* monoclinic Nb₃TaAs₄Se₄ [C2, no. 5], 2.5 GPa: r²SCAN calculated band-gap energy 0.00 eV